First-principles data

InLiRbCsH6 (#156), -0.8% biaxial strain parallel to (0001)
functional: DFT-r2SCAN
theoretical VBM–CBM gap: 2.1 eV